First-principles data

We ran DFT (PBEsol) on O₈Ru₃W in #148 and found that its D_calc is 8.885 g/cm^3, its ⟨d_NN⟩ is 1.969 angstrom, its a is 6.834 angstrom, its c is 8.525 angstrom and its mean Ru-site bond distance (CN = 6) is 1.998 angstrom.
We ran DFT (PBE) on C₂NbV in #123 and found that its D_calc is 6.785 g/cm^3, its ⟨d_NN⟩ is 2.165 angstrom, its a is 3.080 angstrom, its c is 4.330 angstrom and its mean V-site bond distance (CN = 6) is 2.174 angstrom.